Relaxed structures from a DFT study of interstitial O at the P core of the 30° Shockley partial in InP (F-43m)

They can include metastable forms and reference structures, such as a clean host or a free molecule. Learned potentials proposed many of the starting structures, and made any amorphous part.

The defect in the dipole's cell (In288OP288, charge -2), relaxed in r2SCAN:
577
Lattice="22.3452 -20.4671 0.9988 21.172 20.4671 -0.9253 0 0 16.707" pbc="T T T"
P 13.003 9.776 -0.42
In 27.552 7.223 -0.25
In 15.43 10.619 -0.283
In 29.915 10.65 -0.326
P 15.465 13.184 -0.25
P 17.887 6.373 -0.244
P 25.146 6.375 -0.196
In 20.304 7.218 -0.2
P 20.284 9.776 -0.208
P 27.518 9.776 -0.246
In 22.698 10.627 -0.197
P 22.703 13.183 -0.151
In 17.889 14.035 -0.166
In 25.112 14.039 -0.181
P 17.959 16.593 -0.067
P 25.136 16.592 -0.09
In 20.382 17.465 -0.037
In 27.997 -2.979 0.227
In 13.537 -3.019 0.27
P 32.978 -3.742 0.364
In 11.184 -6.553 0.51
In 32.952 -6.323 0.476
P 11.22 -4.048 0.519
P 8.742 -7.281 0.641
In 6.36 -2.997 0.764
In 35.419 -2.93 0.852
P 6.367 -0.44 0.939
In 4.044 0.469 1.039
P 42.929 -0.444 1.134
In 40.546 0.424 1.187
P 35.623 -0.398 1.29
P 4.397 3.008 1.258
In 6.863 3.82 1.313
P 6.919 6.385 1.418
In 35.927 3.885 1.532
P 35.972 6.434 1.58
In 9.362 7.195 1.586
In 11.796 10.664 1.65
P 9.948 -0.648 1.706
P 11.883 2.91 1.67
P 33.521 3.127 1.696
P 14.241 6.373 1.74
In 31.148 7.292 1.713
P 31.133 9.835 1.747
In 14.291 3.808 1.806
P 28.764 6.388 1.834
In 16.663 7.217 1.835
P 16.655 9.779 1.816
In 26.316 10.631 1.85
P 19.179 2.972 1.929
In 28.827 3.829 1.89
P 21.524 6.374 1.895
In 23.935 7.223 1.892
P 23.907 9.779 1.888
In 19.074 10.628 1.88
P 19.096 13.187 1.924
P 26.311 13.183 1.893
In 21.512 14.043 1.947
P 31.268 -0.453 1.976
In 12.259 0.379 2.005
P 26.428 2.971 1.953
In 21.589 3.818 1.954
P 21.568 16.601 2.044
In 23.982 17.471 2.023
P 16.933 -0.433 2.116
P 24.181 -0.44 2.103
In 19.328 0.42 2.095
In 26.578 0.417 2.066
P 19.519 -17.484 2.31
In 21.926 -16.617 2.264
P 22.002 -14.058 2.343
In 24.418 -13.206 2.348
In 21.996 -6.391 2.336
P 21.933 -3.837 2.257
P 29.235 -3.837 2.348
In 17.095 -2.982 2.28
In 24.342 -2.991 2.262
In 33.511 0.661 2.337
In 17.202 -13.193 2.409
P 17.205 -10.64 2.439
P 24.444 -10.646 2.371
In 19.611 -9.793 2.381
In 26.866 -9.802 2.414
P 19.587 -7.239 2.361
P 26.857 -7.242 2.378
In 14.754 -6.402 2.444
P 14.71 -3.853 2.382
In 31.654 -2.951 2.389
P 31.727 -10.69 2.543
In 29.281 -6.395 2.45
In 9.979 -3.111 2.518
In 12.381 -9.819 2.583
P 12.364 -7.278 2.63
P 34.165 -7.223 2.592
In 7.542 -6.427 2.74
In 36.599 -6.405 2.826
P 7.563 -3.884 2.805
P 36.659 -3.844 2.924
In 7.814 0.41 2.867
In 39.107 -3.013 3.03
P 2.947 -0.437 3.14
In 0.569 0.436 3.185
P 39.366 -0.464 3.262
In 36.978 0.369 3.366
P 8.134 2.929 3.386
P 37.096 2.953 3.584
In 10.603 3.721 3.711
P 10.582 6.312 3.696
In 34.774 7.283 3.682
In 32.381 3.992 3.812
P 32.346 6.519 3.806
In 13 7.205 3.813
P 13.008 9.784 3.758
In 29.929 10.671 3.848
P 15.531 2.971 3.935
P 17.891 6.375 3.937
In 27.557 7.243 3.923
P 27.528 9.797 3.931
In 15.433 10.632 3.894
P 15.461 13.198 3.927
P 30.037 2.97 3.965
In 17.949 3.815 4.004
In 25.213 3.824 4.032
P 25.152 6.381 3.979
In 20.308 7.222 3.979
P 20.292 9.781 3.969
In 22.706 10.636 3.981
P 22.724 13.194 4.025
In 17.887 14.04 4.016
In 25.137 14.057 3.998
In 30.127 0.391 4.103
P 22.812 2.971 4.052
P 17.953 16.598 4.124
P 25.197 16.615 4.08
In 20.378 17.464 4.146
P 27.739 -0.45 4.189
P 13.275 -0.441 4.226
P 20.564 -0.435 4.182
In 15.684 0.419 4.184
In 22.959 0.418 4.173
P 23.124 -17.472 4.346
In 20.709 -2.986 4.334
In 18.314 -16.63 4.409
In 25.55 -16.611 4.353
P 25.627 -14.051 4.437
In 20.797 -13.21 4.439
P 23.212 -7.243 4.431
In 18.372 -6.388 4.447
P 18.309 -3.836 4.371
P 25.568 -3.844 4.369
In 13.477 -2.989 4.45
In 27.986 -2.993 4.411
P 18.39 -14.068 4.484
In 28.058 -13.211 4.497
P 20.815 -10.65 4.466
P 28.091 -10.645 4.51
In 15.999 -9.789 4.536
In 23.229 -9.8 4.458
P 15.971 -7.241 4.525
In 25.629 -6.399 4.455
P 32.991 -3.731 4.539
In 30.522 -9.8 4.614
P 30.535 -7.224 4.557
P 13.598 -10.642 4.651
In 11.13 -6.355 4.695
In 32.955 -6.317 4.651
P 11.074 -3.789 4.714
P 8.741 -7.249 4.82
In 6.444 -2.986 4.937
In 35.457 -2.974 5.024
P 6.699 -0.429 5.039
In 33.593 0.655 5.135
In 4.284 0.429 5.166
P 42.89 -0.443 5.328
In 40.5 0.424 5.393
P 4.442 2.989 5.42
P 35.834 -0.476 5.495
In 6.893 3.811 5.474
P 6.933 6.382 5.578
In 35.951 3.896 5.687
P 35.979 6.443 5.752
In 9.37 7.201 5.763
In 11.797 10.669 5.827
P 11.858 2.912 5.863
P 33.564 3.105 5.869
P 14.238 6.366 5.924
In 31.142 7.311 5.912
P 31.131 9.851 5.93
In 14.275 3.794 6
In 28.815 3.838 6.03
P 28.76 6.397 6.005
In 16.659 7.217 6.013
P 16.656 9.78 5.99
In 26.321 10.64 6.029
P 19.187 2.976 6.109
P 26.42 2.974 6.125
In 21.596 3.821 6.133
P 21.53 6.378 6.073
In 23.94 7.227 6.067
P 23.912 9.784 6.065
In 19.077 10.628 6.055
P 19.105 13.188 6.097
P 26.321 13.193 6.078
In 21.523 14.049 6.12
P 31.47 -0.382 6.18
P 21.594 16.607 6.211
In 24.013 17.481 6.188
P 16.95 -0.431 6.265
P 24.153 -0.443 6.279
In 12.026 0.37 6.325
In 19.343 0.422 6.251
In 26.541 0.419 6.26
In 21.924 -16.619 6.442
P 21.927 -3.838 6.433
In 17.079 -2.982 6.445
In 24.336 -2.993 6.44
P 19.512 -17.483 6.486
P 22.002 -14.059 6.521
In 24.419 -13.203 6.525
P 24.448 -10.642 6.547
P 19.584 -7.237 6.537
In 21.993 -6.392 6.513
P 14.687 -3.841 6.54
P 29.262 -3.815 6.522
In 17.208 -13.187 6.583
P 17.206 -10.636 6.616
In 19.612 -9.79 6.558
In 26.871 -9.796 6.589
P 26.868 -7.234 6.553
In 14.749 -6.389 6.611
In 29.293 -6.379 6.626
In 31.684 -2.907 6.565
P 31.73 -10.685 6.719
In 12.372 -9.787 6.734
P 12.348 -7.24 6.754
P 34.164 -7.22 6.769
In 7.552 -6.408 6.933
In 9.946 -2.943 6.9
In 36.599 -6.406 7.015
P 7.568 -3.869 7.019
P 36.649 -3.848 7.13
In 39.089 -2.997 7.216
P 3.039 -0.425 7.244
In 7.853 0.418 7.205
In 0.641 0.431 7.312
P 39.306 -0.445 7.475
P 10.094 -0.547 7.635
In 36.917 0.452 7.614
P 8.095 2.973 7.581
P 37.098 3.006 7.77
In 10.568 3.729 7.896
P 10.579 6.322 7.877
In 34.763 7.285 7.85
P 13.009 9.788 7.935
In 32.364 3.908 7.959
P 32.354 6.46 7.97
In 12.996 7.209 7.992
In 29.918 10.671 8.03
P 15.547 2.964 8.115
P 29.999 3.003 8.129
P 17.895 6.383 8.114
In 27.554 7.232 8.103
P 20.292 9.785 8.146
P 27.523 9.787 8.109
In 15.437 10.627 8.071
P 15.472 13.191 8.103
In 30.178 0.455 8.208
P 22.817 2.971 8.232
In 17.953 3.824 8.181
In 25.22 3.824 8.212
P 25.149 6.38 8.158
In 20.311 7.226 8.156
In 22.706 10.638 8.157
P 22.719 13.195 8.204
In 17.896 14.04 8.186
In 25.13 14.058 8.177
P 27.785 -0.433 8.334
P 17.97 16.598 8.284
P 25.177 16.613 8.268
In 20.397 17.467 8.311
P 13.431 -0.454 8.386
P 20.558 -0.433 8.356
In 15.786 0.414 8.375
In 22.952 0.417 8.355
P 23.141 -17.475 8.513
In 25.569 -16.623 8.513
P 18.297 -3.834 8.54
P 25.578 -3.836 8.54
In 20.699 -2.985 8.507
In 18.329 -16.619 8.591
P 25.636 -14.059 8.604
In 20.802 -13.205 8.616
P 20.821 -10.647 8.641
In 23.234 -9.796 8.633
P 23.217 -7.239 8.605
In 18.362 -6.387 8.621
In 25.635 -6.393 8.629
In 27.997 -2.978 8.579
P 18.394 -14.06 8.66
In 28.066 -13.218 8.661
P 28.093 -10.65 8.683
In 15.988 -9.79 8.708
P 15.959 -7.239 8.696
P 30.532 -7.226 8.734
P 32.978 -3.741 8.718
In 13.498 -2.993 8.652
P 13.579 -10.63 8.813
In 30.521 -9.801 8.789
In 32.953 -6.323 8.83
In 11.17 -6.449 8.893
P 11.147 -3.932 8.924
P 8.748 -7.259 9.004
In 6.414 -2.97 9.132
In 35.419 -2.93 9.205
P 6.557 -0.411 9.275
In 4.187 0.442 9.383
P 42.956 -0.442 9.468
In 40.566 0.424 9.531
P 35.618 -0.398 9.642
P 4.417 2.999 9.61
In 6.865 3.836 9.657
P 6.922 6.401 9.764
In 35.926 3.886 9.88
P 35.971 6.436 9.921
In 9.365 7.205 9.941
P 11.856 2.902 10.024
P 33.52 3.127 10.047
In 11.798 10.669 10.006
P 14.237 6.364 10.098
In 31.148 7.296 10.065
P 31.134 9.838 10.099
In 14.269 3.79 10.167
In 28.827 3.83 10.242
P 28.765 6.39 10.186
In 16.658 7.215 10.19
In 23.938 7.227 10.246
P 16.654 9.779 10.17
P 23.908 9.782 10.243
In 19.074 10.629 10.232
In 26.317 10.634 10.205
P 31.264 -0.453 10.329
P 19.189 2.977 10.287
P 26.429 2.972 10.305
In 21.596 3.824 10.309
P 21.528 6.379 10.251
P 19.098 13.189 10.277
P 26.312 13.184 10.254
In 21.515 14.047 10.299
P 24.181 -0.439 10.447
In 12.098 0.341 10.404
In 19.372 0.425 10.445
In 26.578 0.418 10.416
P 21.576 16.605 10.396
In 23.993 17.477 10.373
P 16.997 -0.435 10.473
In 21.938 -16.621 10.612
P 21.931 -3.836 10.601
In 17.092 -2.986 10.632
In 24.341 -2.991 10.611
P 19.528 -17.483 10.66
P 22.008 -14.061 10.694
In 24.426 -13.21 10.695
P 24.447 -10.649 10.722
In 19.611 -9.792 10.73
P 19.586 -7.238 10.705
P 26.858 -7.245 10.73
In 21.995 -6.39 10.685
P 14.706 -3.853 10.736
P 29.234 -3.838 10.701
In 31.654 -2.951 10.742
In 33.508 0.661 10.689
In 17.201 -13.192 10.758
P 17.204 -10.64 10.784
In 26.869 -9.805 10.764
In 14.755 -6.397 10.797
In 29.281 -6.396 10.804
P 31.729 -10.681 10.898
In 12.378 -9.806 10.927
P 34.167 -7.219 10.946
P 12.363 -7.266 10.977
In 9.982 -3.054 11.035
In 7.542 -6.421 11.106
In 36.601 -6.402 11.179
P 7.568 -3.885 11.188
P 36.661 -3.842 11.276
In 39.11 -3.012 11.378
In 7.767 0.444 11.377
P 2.985 -0.43 11.462
In 0.598 0.433 11.516
P 39.368 -0.462 11.6
P 10.06 -0.576 11.656
In 36.979 0.371 11.712
P 8.079 2.98 11.759
P 37.097 2.955 11.932
In 34.776 7.271 12.026
In 10.562 3.712 12.058
P 10.574 6.309 12.051
P 13.006 9.779 12.113
In 32.38 3.989 12.164
P 32.346 6.515 12.157
In 12.992 7.197 12.166
In 15.43 10.628 12.248
In 29.93 10.662 12.204
P 15.538 2.963 12.287
P 30.036 2.968 12.317
P 17.89 6.377 12.291
P 25.153 6.38 12.332
In 20.306 7.222 12.333
In 27.558 7.239 12.276
P 20.288 9.78 12.323
P 27.528 9.792 12.284
In 22.702 10.634 12.334
P 15.458 13.195 12.28
P 22.817 2.971 12.406
In 17.948 3.819 12.358
In 25.217 3.824 12.386
P 22.714 13.191 12.38
In 17.884 14.038 12.367
In 25.126 14.053 12.353
P 25.175 16.61 12.444
P 27.735 -0.451 12.542
P 20.591 -0.435 12.538
In 15.765 0.414 12.54
In 22.979 0.419 12.528
In 30.124 0.389 12.456
P 17.947 16.597 12.474
In 20.37 17.465 12.492
P 13.415 -0.442 12.57
P 23.128 -17.474 12.698
In 25.554 -16.615 12.699
P 18.322 -3.842 12.715
P 25.566 -3.845 12.72
In 20.717 -2.987 12.683
In 18.316 -16.63 12.757
P 18.39 -14.067 12.833
P 25.63 -14.053 12.787
In 20.798 -13.209 12.787
In 28.059 -13.209 12.848
P 20.814 -10.65 12.816
In 23.229 -9.8 12.807
P 23.21 -7.242 12.781
In 18.377 -6.393 12.797
In 25.628 -6.4 12.807
In 13.507 -2.968 12.827
In 27.984 -2.993 12.764
P 28.091 -10.643 12.864
In 16.002 -9.798 12.884
P 15.979 -7.251 12.87
P 30.535 -7.222 12.912
P 32.991 -3.73 12.892
P 13.603 -10.657 12.985
In 30.522 -9.799 12.97
In 32.955 -6.315 13.005
In 11.156 -6.406 13.082
P 8.75 -7.263 13.177
P 11.136 -3.869 13.157
O 10.287 -0.496 13.23
In 6.418 -2.988 13.297
In 35.458 -2.973 13.376
P 6.572 -0.429 13.474
In 33.593 0.653 13.486
In 4.193 0.438 13.565
P 42.884 -0.441 13.652
In 40.495 0.425 13.732
P 35.837 -0.474 13.844
P 4.413 2.996 13.788
In 6.86 3.833 13.843
P 6.92 6.397 13.946
In 35.952 3.893 14.038
P 35.979 6.44 14.103
In 9.364 7.195 14.117
P 11.807 2.857 14.203
P 33.564 3.103 14.221
In 11.795 10.666 14.18
In 14.24 3.745 14.342
P 14.219 6.328 14.273
In 31.141 7.296 14.266
P 16.645 9.764 14.343
P 31.133 9.834 14.283
In 28.815 3.832 14.385
P 21.528 6.377 14.426
P 28.758 6.389 14.359
In 16.64 7.197 14.365
In 23.939 7.223 14.42
P 23.906 9.778 14.418
In 19.065 10.617 14.408
In 26.315 10.628 14.381
P 26.308 13.178 14.43
P 31.469 -0.383 14.532
In 11.911 0.284 14.55
P 19.193 2.973 14.459
P 26.419 2.97 14.479
In 21.599 3.821 14.486
P 19.092 13.177 14.45
In 21.507 14.04 14.473
In 23.975 17.473 14.541
P 17.011 -0.443 14.622
P 24.155 -0.445 14.642
In 19.384 0.422 14.614
In 26.542 0.416 14.617
P 21.563 16.597 14.566
P 19.508 -17.482 14.838
In 21.92 -16.617 14.79
P 21.929 -3.839 14.788
In 17.111 -2.992 14.799
In 24.338 -2.994 14.794
P 22 -14.057 14.871
In 17.208 -13.19 14.935
In 24.417 -13.201 14.873
P 24.446 -10.641 14.899
In 19.612 -9.792 14.911
In 26.87 -9.796 14.944
P 19.585 -7.238 14.891
P 26.867 -7.234 14.907
In 21.994 -6.393 14.866
P 14.733 -3.871 14.887
P 29.26 -3.814 14.875
In 31.683 -2.908 14.918
P 17.206 -10.639 14.969
In 14.771 -6.414 14.965
In 29.292 -6.378 14.98
P 31.728 -10.689 15.075
In 12.389 -9.849 15.086
P 12.389 -7.318 15.107
P 34.162 -7.223 15.122
In 7.541 -6.435 15.278
In 9.936 -3.051 15.287
In 36.597 -6.408 15.368
P 7.537 -3.895 15.375
P 36.647 -3.849 15.483
In 39.087 -2.997 15.568
P 2.941 -0.431 15.612
In 7.66 0.407 15.631
In 0.567 0.437 15.669
P 39.307 -0.444 15.822
P 8.069 2.947 15.938
In 36.917 0.451 15.965
P 37.095 3.007 16.124
P 9.893 -0.622 16.186
In 10.555 3.697 16.242
P 10.57 6.296 16.231
In 34.768 7.268 16.211
In 32.365 3.903 16.313
P 32.354 6.454 16.326
In 12.988 7.194 16.337
P 15.537 2.949 16.457
P 29.999 3 16.484
In 17.945 3.813 16.525
P 13.417 -0.495 16.632
In 30.179 0.453 16.563
P 22.815 2.969 16.586
In 25.219 3.821 16.567
P 20.56 -0.435 16.733
P 27.786 -0.434 16.691
In 15.768 0.395 16.675
In 22.953 0.415 16.721
P 23.119 -17.472 16.871
In 18.326 -16.619 16.944
In 25.544 -16.607 16.872
P 18.31 -3.838 16.904
P 25.578 -3.836 16.896
In 20.709 -2.987 16.867
P 18.392 -14.059 17.015
P 25.624 -14.048 16.961
In 20.8 -13.205 16.968
In 28.057 -13.214 17.027
P 20.819 -10.646 16.996
P 28.089 -10.647 17.042
In 23.232 -9.796 16.987
P 23.216 -7.239 16.96
In 18.37 -6.391 16.981
In 25.634 -6.393 16.983
In 15.992 -9.799 17.067
In 30.519 -9.803 17.144
P 15.969 -7.249 17.059
P 30.531 -7.227 17.088
P 13.588 -10.651 17.18
